PBEsol run on tetragonal Al2GaP2As (I-4m2, #119) finished: density = 3.412 g/cm³, mean distance to the nearest neighbour = 2.384 Å, lattice constant a = 3.908 Å, lattice constant c = 16.60 Å, mean distance from the Al site to its 4 nearest neighbours = 2.405 Å
PET-OMAD-S (machine-learned potential) run on L12 ZrIr3, +3% biaxial strain in the (001) plane, other dimensions held finished: energy relative to the unstrained cell = 47.39 meV/atom, mean in-plane stress, positive in tension = 15.65 GPa